Calculated properties

When a Zn atom (bonded to 4 O; 2.52 Å from the defect) (the higher in coupling of 2 such) at interstitial H (charge -1; as a hydroxyl; nearest metals Zn at 2.5 Å, Zn at 2.5 Å, In at 2.5 Å, Zn at 2.6 Å and Zn at 2.8 Å) in indium zinc oxide (amorphous, 1 In per 2 Zn) is calculated with r2SCAN (remark: such values missed their lab check; a learned potential made the glass; metals trap two of the electrons, and in HSE06 such forms are almost never as stable as charge +1; the sign means little, as η is near 1), the quadrupole coupling C_Q of ⁶⁷Zn is 13.2 MHz and the field-gradient asymmetry η is 0.92.
We ran HSE06 on a vacancy of O next to a vacancy of O in beta-Ga2O3 in C2/m (on the O site with 3 Ga neighbours at a mean 1.87 Å and the O site with 3 Ga neighbours at a mean 1.87 Å, net spin 1 μB at charge +1 and 0 μB at charge 0, in a metastable form at charge +1) (remark: one charge is never the lowest (negative U); such values missed their lab check) and found that its emission width at 0 K (electron capture at charge +1) is 0.54 eV.
When MoO2Br2 adsorbed on amorphous HfO2 with 6.7 OH/nm² (supercell area of 1.19 nm²) is calculated with transition-state theory on r²SCAN+rVV10 (remark: not checked against measurements; one patch of a glass that a learned potential made), the Arrhenius activation energy of molecular desorption (250 °C) is 1.90 eV, the log10 of the prefactor of molecular desorption in s⁻¹ (250 °C) is 18.4, the log10 of the rate constant of molecular desorption in s⁻¹ (150 °C) is -4.3, the log10 of the rate constant of molecular desorption in s⁻¹ (250 °C) is 0.1, the log10 of the rate constant of molecular desorption in s⁻¹ (350 °C) is 3.0 and the log10 of the rate constant of molecular desorption in s⁻¹ (450 °C) is 5.1.
We ran LAK + Boltzmann transport with a constant mean free path on Sc2RuSi2 in C2/m (r2SCAN structure, axes b < c < a) (remark: not checked against measurements) and found that its transverse orbital magnetoresistance Δρ/ρ (averaged over three axes, with field times mean free path at 100 T nm) is 1.6 %, its transverse orbital magnetoresistance Δρ/ρ (averaged over three axes, with field times mean free path at 1000 T nm) is 53 %, its longitudinal orbital magnetoresistance Δρ/ρ (averaged over three axes, with field times mean free path at 100 T nm) is 0.87 % and its longitudinal orbital magnetoresistance Δρ/ρ (averaged over three axes, with field times mean free path at 1000 T nm) is 22 %.
We ran PBEsol ΔSCF on r²SCAN+rVV10 geometries on a surface Mo atom (bonded to 10 Mo, and to N of the adsorbate; 0.1 Å above the adsorbate-free surface's top heavy atom; one of 2 alike) beside reacted Sn(NMe2)4 (split into C4H12N2Sn (on Mo) and 2 × C2H6N (on Mo)) on adsorbate-free Mo(110) (0.89 nm⁻² coverage) (remark: its lab check passed, but had no case like this; other products may be lower) and found that its core-level Mo 3d5/2 binding energy (from the Fermi level, calibrated to one measured line) is 227.72 eV and its core-level Mo 3d5/2 binding-energy shift (relative to the substrate's own line) is -0.17 eV.
When monoclinic (P21/c) ZrO2 with Sr on 3.12% of the cation sites and compensating vacancies on 1.56% of the O sites (clamped to the polar phase's (001) plane at +3% biaxial strain, in its own lowest orientation, one quasi-random Zr31SrO63 cell) is calculated with LDA (remark: not checked against measurements), the mean static permittivity (at fixed strain) is 19.8, the static permittivity normal to the film (at fixed strain, with its long axis in the film's plane and its twofold axis in the film's plane) is 21.7, the mean optical permittivity is 5.20, the lowest principal static permittivity (at fixed strain) is 16.9, the middle principal static permittivity (at fixed strain) is 20.7 and the highest principal static permittivity (at fixed strain) is 21.8.
When Pb at the In position in ZnInGaO4 in No. 160 is calculated with DD-RSH-CAM (remark: spin-orbit coupling matters here, and is left out; the host's gap may be too wide; this method missed its lab check), the transition level above valence band (+1/-1) is 3.82 eV and the transition level below conduction band (+1/-1) is 0.65 eV.
When a C atom (bonded to 3 H and O; one of 3 alike) of intact adsorbed Si(nPr)(OMe)3 on SiO2 (amorphous, dried, strained and exposed Si, free OH: 1.4/nm²) (0.69 nm⁻² coverage) is calculated with HSE06 ΔSCF on r²SCAN+rVV10 geometries (remark: not checked against measurements; one small patch, and a learned potential made the glass; the surface is metastable, as it has a lower form), the core-level C 1s binding-energy shift (relative to C bonded to 3 H and O in gaseous Si(nPr)(OMe)3) is 0.58 eV.
When the reaction Ru(tmm)(CO)3 → Ru(tmm)(CO)2* + CO (Ru(tmm)(CO)3 = tricarbonyl(trimethylenemethane)ruthenium) at a full inhibitor layer of acetic acid (bound by AcOH + OH* → C2H3O2* + H2O; 5.4 per nm²) on amorphous Al2O3 with 7.2 OH/nm² (surface cell area 1.11 nm², p = 10 Pa) is calculated with transition-state theory on optB88-vdW//r²SCAN+rVV10 (remark: not checked against measurements; a higher saddle may lie on the way; a surface atom is drawn up, over an unknown barrier; an unconfirmed saddle; one patch of a glass that a learned potential made; the reference layer relaxed to a lower form; the slab has a lower form; with estimated vibrations), the log10 of the net rate per site in s⁻¹, ignoring competing reactions (150 °C) is -28.3, the log10 of the net rate per site in s⁻¹, ignoring competing reactions (250 °C) is -22.9 and the log10 of the net rate per site in s⁻¹, ignoring competing reactions (350 °C) is -19.3.
When splitting of an adsorbed CO species into atomic C and atomic O, both adsorbed on Ir(211) is calculated with harmonic transition-state theory on optB88-vdW//rev-vdW-DF2 (remark: the same calculation in rev-vdW-DF2 missed its lab check on barriers), the log10 of the forward rate constant in s⁻¹ (200 °C) is -11.0, the log10 of the forward rate constant in s⁻¹ (300 °C) is -7.0, the log10 of the forward rate constant in s⁻¹ (400 °C) is -4.3, the log10 of the backward rate constant in s⁻¹ (300 °C, per site at unit coverages) is 1.1 and the log10 of the reaction probability per collision from the gas (300 °C) is -2.2.
We ran ωB97M-V//ωB97X-D3(BJ) on gaseous HfEt(NMe2)2 (name: bis(dimethylamido)(ethyl)hafnium) and found that its Hf 5d share of the orbital emptied by vertical ionization is 64 %, its Hf 6s share of the orbital emptied by vertical ionization is 30 % and its root-mean-square radius of the orbital emptied by vertical ionization is 1.7 Å.
When W at the B position in zinc-blende BAs (charge state -1, W relaxed off-center, resembling an interstitial–vacancy pair) is calculated with HSE06 (remark: rough, as its electronic state depends on the k-points; rough, as it relaxed to another structure than r2SCAN's; that move may be an artifact of one k-point), the distance from W to B (the 2 nearest B among the neighbors of W and of its starting site) is 2.15 Å, the stretching force constant between W and B (the 2 nearest B among the neighbors of W and of its starting site) is 10.1 eV/Å², the distance from W to B (the 3rd nearest B among the neighbors of W and of its starting site) is 2.25 Å, the stretching force constant between W and B (the 3rd nearest B among the neighbors of W and of its starting site) is 9.8 eV/Å², the distance from W to As (the nearest As among the neighbors of W and of its starting site) is 2.46 Å and the stretching force constant between W and As (the nearest As among the neighbors of W and of its starting site) is 9.2 eV/Å².